According to vdW-DF3-opt2, the point defect Sb_Si (3-fold site) in GeSi₂C₃ (space group No. 8) (1 in 12) (remark: doubtful: it includes the strain energy of another functional's geometry) has a substitution energy of 3.42 eV.